Computed values

crystal	case	functional	remark	energy relative to AbA BccB stacking [meV per unit cell]	interlayer spacing d (between the facing atomic planes) [angstrom]	electrostatic potential offset between vacuum plateaus (top minus bottom) [mV]
bilayer of GaSe-type Ga2SSe (Se-Ga-Ga-S from the bottom) on H-MoTe2 in AbA AbbA stacking	bottom-up stacking notation, uppercase anions, strained into a commensurate 1×1 cell	r²SCAN+rVV10	not checked against measurements	70.64	4.083	-201.4
parallel bilayer of GaSe-type AlS on H-MoTe2 with its upper layer shifted 5/12 of the cell's long diagonal from AbA AbbA stacking	sites lettered from the bottom, anions in capitals, strained to a common lattice, AbA BccB is at 1/3	r²SCAN+rVV10	not checked against measurements	8.37	3.504	74.5